Calculated properties

PBEsol + harmonic transition-state theory on rescaled r2SCAN geometries and vibrations run on RuAl in Pm-3m, F migration by the interstitial mechanism (remark: not checked against measurements; rough, as the barrier is comparable to kT; most of the impurity would be trapped at vacancies, so a measured diffusivity would be lower) finished: log10 of the diffusion coefficient in m²/s at 100 °C = -8.5, log10 of the diffusion coefficient in m²/s at 400 °C = -8.0, log10 of the diffusion coefficient in m²/s at 800 °C = -7.8, activation energy for diffusion from the Arrhenius slope at 400 °C = 0.08 eV, log₁₀[D₀/(m² s⁻¹)] at 400 °C = -7.4
RPBE + harmonic transition-state theory on rescaled r2SCAN geometries and vibrations run on AuAl2 in Fm-3m, Cl_i migration (remark: not checked against measurements; the barrier differs much at the rougher settings that chose the path; most of the impurity would be trapped at vacancies, so a measured diffusivity would be lower; reaching this path from the most stable site may cost more) finished: log10 of the diffusion coefficient in m²/s at 100 °C = -9.7, log10 of the diffusion coefficient in m²/s at 400 °C = -8.8, log10 of the diffusion coefficient in m²/s at 800 °C = -8.4, activation energy for diffusion from the Arrhenius slope at 400 °C = 0.14 eV, log₁₀[D₀/(m² s⁻¹)] at 400 °C = -7.8
RPBE + harmonic transition-state theory on rescaled r2SCAN geometries and vibrations run on one carbon atom introduced into the amorphous Ru50Ta50 structure, mean over cells, no tunneling (remark: not checked against measurements; for H in metallic glasses such barriers are mostly above the measured ones; a learned potential made the glass; may be off by several orders of magnitude) finished: log₁₀ D (D in m²/s) at 25 °C = -36.7, log₁₀ D (D in m²/s) at 100 °C = -30.6, log₁₀ D (D in m²/s) at 400 °C = -19.9
RPBE + harmonic transition-state theory on rescaled r2SCAN geometries and vibrations run on Pt in Fm-3m, C_i migration (remark: the same calculation in r2SCAN missed its lab check on diffusivities; run without spin, though r2SCAN would give the crystal moments) finished: log10 of the diffusion coefficient in m²/s at 100 °C = -20.1, log10 of the diffusion coefficient in m²/s at 400 °C = -13.9, log10 of the diffusion coefficient in m²/s at 800 °C = -11.0, activation energy for diffusion from the Arrhenius slope at 400 °C = 1.03 eV, log₁₀[D₀/(m² s⁻¹)] at 400 °C = -6.2
r2SCAN + harmonic transition-state theory on rescaled RPBE geometries and vibrations run on Ni in Fm-3m, N_i migration, ferromagnetic (remark: the same calculation in RPBE missed its lab check on diffusivities; this functional tends to overestimate metals' moments) finished: log10 of the diffusion coefficient in m²/s at 100 °C = -24.0, log10 of the diffusion coefficient in m²/s at 400 °C = -16.1, log10 of the diffusion coefficient in m²/s at 800 °C = -12.4, activation energy for diffusion from the Arrhenius slope at 400 °C = 1.32 eV, log₁₀[D₀/(m² s⁻¹)] at 400 °C = -6.2
r2SCAN+rVV10 + harmonic transition-state theory on rescaled r2SCAN geometries and vibrations run on V2AlC in P63/mmc, H_i migration, no tunneling, in the slowest direction, along [001] (remark: not checked against measurements) finished: log10 of the diffusion coefficient in m²/s at 100 °C = -36.2, log10 of the diffusion coefficient in m²/s at 400 °C = -22.2, log10 of the diffusion coefficient in m²/s at 800 °C = -15.8, activation energy for diffusion from the Arrhenius slope at 400 °C = 2.31 eV, log₁₀[D₀/(m² s⁻¹)] at 400 °C = -5.0
RPBE + harmonic transition-state theory on rescaled r2SCAN geometries and vibrations run on an extra O atom in amorphous Ti42Si8N50, mean over cells, no tunneling (remark: not checked against measurements; a saddle's energy may be too low, if the glass itself settled; for H in metallic glasses such barriers are mostly above the measured ones; a learned potential made the glass; may be off by several orders of magnitude) finished: log₁₀ D (D in m²/s) at 25 °C = -49.0, log₁₀ D (D in m²/s) at 100 °C = -40.5, log₁₀ D (D in m²/s) at 400 °C = -25.3
PBEsol + harmonic transition-state theory on rescaled r2SCAN geometries and vibrations run on V in Im-3m, C_i migration (remark: the same calculation in r2SCAN missed its lab check on diffusivities; run without spin, though r2SCAN would give the crystal moments) finished: log10 of the diffusion coefficient in m²/s at 100 °C = -22.0, log10 of the diffusion coefficient in m²/s at 400 °C = -15.2, log10 of the diffusion coefficient in m²/s at 800 °C = -12.0, activation energy for diffusion from the Arrhenius slope at 400 °C = 1.14 eV, log₁₀[D₀/(m² s⁻¹)] at 400 °C = -6.6
PBEsol + harmonic transition-state theory on rescaled r2SCAN geometries and vibrations run on Ni2Si in Pnma, H migration by the interstitial mechanism, no tunneling, in the slowest direction, along [100] (remark: not checked against measurements; reaching this path from the most stable site may cost more) finished: log10 of the diffusion coefficient in m²/s at 100 °C = -13.8, log10 of the diffusion coefficient in m²/s at 400 °C = -10.3, log10 of the diffusion coefficient in m²/s at 800 °C = -8.8, activation energy for diffusion from the Arrhenius slope at 400 °C = 0.57 eV, log₁₀[D₀/(m² s⁻¹)] at 400 °C = -6.1
PBEsol + harmonic transition-state theory on rescaled r2SCAN geometries and vibrations run on Ta2N in P-31m, H migration by the interstitial mechanism, no tunneling, in the fastest direction, within the (001) plane (remark: not checked against measurements; reaching this path from the most stable site may cost more) finished: log10 of the diffusion coefficient in m²/s at 100 °C = -14.6, log10 of the diffusion coefficient in m²/s at 400 °C = -11.0, log10 of the diffusion coefficient in m²/s at 800 °C = -9.4, activation energy for diffusion from the Arrhenius slope at 400 °C = 0.59 eV, log₁₀[D₀/(m² s⁻¹)] at 400 °C = -6.6
PBEsol + harmonic transition-state theory on rescaled r2SCAN geometries and vibrations run on HfN in Fm-3m, H_i migration, no tunneling (remark: not checked against measurements) finished: log10 of the diffusion coefficient in m²/s at 100 °C = -25.8, log10 of the diffusion coefficient in m²/s at 400 °C = -16.9, log10 of the diffusion coefficient in m²/s at 800 °C = -12.8, activation energy for diffusion from the Arrhenius slope at 400 °C = 1.48 eV, log₁₀[D₀/(m² s⁻¹)] at 400 °C = -5.8
r2SCAN+rVV10 + harmonic transition-state theory on rescaled r2SCAN geometries and vibrations run on IrAl in Pm-3m, O migration by the interstitial mechanism (remark: not checked against measurements; the real crystal is probably full of vacancies, unlike this ideal one; most of the impurity would be trapped at vacancies, so a measured diffusivity would be lower) finished: log10 of the diffusion coefficient in m²/s at 100 °C = -10.0, log10 of the diffusion coefficient in m²/s at 400 °C = -8.7, log10 of the diffusion coefficient in m²/s at 800 °C = -8.0, activation energy for diffusion from the Arrhenius slope at 400 °C = 0.23 eV, log₁₀[D₀/(m² s⁻¹)] at 400 °C = -7.0